DFT results

Q: What does LDA give for VMoS₄ (space group P6̄m2) (+1% biaxial strain in the (0001) plane)?
A: The magnetic moment per atom is 0.1 μB/atom.

Task: estimate the LDA result for CrAgRb₂F₆ (space group Fm3̄m).
Answer: magnetic moment per atom 0.3 μB/atom

Q: What does PBEsol give for Co2GaSn (space group P4/mmm) (at 9 GPa)?
A: The magnetic moment per atom is 0.3 μB/atom.

Task: estimate the r2SCAN+rVV10 result for Sr3HfMn2O9 (space group P4mm).
Answer: magnetic moment per atom 0.0 μB/atom

Task: estimate the LDA result for FeLi₂Te₂ (space group P4̄m2) (remark: not the ground state).
Answer: magnetic moment per atom 0.8 μB/atom

Q: What does r²SCAN give for Fe₂OSe (space group Cmmm)?
A: The magnetic moment per atom is 0.0 μB/atom.

Task: estimate the r²SCAN result for Ag4CrO4 (space group Cmcm).
Answer: magnetic moment per atom 0.2 μB/atom

Q: What does r²SCAN give for V₂SrP₂O₁₀ (space group Fdd2)?
A: The magnetic moment per atom is 0.1 μB/atom.